First-principles data

orthorhombic BaW2O6 (Cmcm, no. 63) was studied in r2SCAN meta-GGA, where its shear modulus equals 81 GPa and its tensile modulus equals 211 GPa.